Computed values

Formula & Method & Result \\
\hline
SiC(110) (F-43m) deposited on GdScO$_3$(100) (Pnma) & r²SCAN+rVV10 & work of separation 3.01 J/m²; shortest distance across 1.68 Å; interface dipole 2.58 eV \\
CoB(110) (Pnma) deposited on MgO(100) (Fm-3m) & r²SCAN+rVV10 & shortest distance across 2.00 Å; interface dipole 1.55 eV \\